compound & case & functional & remark & quadrupole coupling C_Q of ¹⁷O [MHz] & field-gradient asymmetry η \\
\hline
amorphous InGaZnO4 & O atom (bonded to 3 In and 1 Zn; 2.56 Å from the defect) at an O vacancy (charge 0; the missing O was bonded to 2 In and 2 Zn; nearest metals In at 1.4 Å, Zn at 1.8 Å, In at 2.4 Å, Zn at 2.8 Å and In at 3.8 Å) & r²SCAN & such values missed their lab check; a learned potential made the glass & 2.19 & 0.09 \\